Simulation summary

a-GaZnO (Ga:Zn = 1:1), Ga atom (bonded to 4 O; 3.86 Å from the defect) at interstitial H (charge -1; as a hydroxyl; nearest metals Zn at 2.4 Å, Zn at 2.5 Å, Ga at 2.6 Å, Ga at 2.8 Å and Zn at 3.0 Å) by HSE06 on r2SCAN geometries (remark: such values missed their lab check; a learned potential made the glass; metals trap two of the electrons; includes a lasting rearrangement of the glass) => ⁷¹Ga C_Q -20.5 MHz
H transfer to the surface, Mo((CH3)3CN)2(N(CH3)2)2* → Mo(CH3C(CH2)(CH3)N)((CH3)3CN)(N(CH3)2)2* + H*, on the (321) surface of molybdenum carrying 5.4 preadsorbed CH3 per nm², lateral cell area: 1.67 nm² by rev-vdW-DF2 (remark: this method missed its lab check on clean surfaces' barriers; the layer rearranges into a higher form than its reference, and a lower one may exist; the search may have missed a lower arrangement of the layer) => transition-state energy relative to the gas-phase reactant -1.20 eV, transition-state destabilisation relative to the clean surface, both energies referenced to the gas (positive = less stable) 2.88 eV
loss of the CF3C(O)CC(CF3)O ligand from Ir(CF3C(O)CC(CF3)O)* to the Ir(100) surface, leaving Ir* by r2SCAN+rVV10//rev-vdW-DF2 (remark: the same calculation in rev-vdW-DF2 missed its lab check) => reaction barrier measured from the adsorbed reactant 1.08 eV
amorphous In-Ga oxide (In:Ga = 1:2), O atom (bonded to 1 In and 2 Ga; 2.89 Å from the defect) at interstitial H (charge -1; as a hydroxyl; nearest metals Ga at 2.5 Å, In at 2.6 Å, Ga at 2.8 Å, In at 2.9 Å and Ga at 2.9 Å) by LAK on r2SCAN geometries (remark: such values missed their lab check; a learned potential made the glass; metals trap two of the electrons, and in HSE06 such forms are almost never as stable as charge +1; includes a lasting rearrangement of the glass) => C_Q (e²qQ/h) of ¹⁷O 4.97 MHz